Computed values

KAu3In4 (P4/mmm); r2SCAN; net magnetic moment 0.0 μB per atom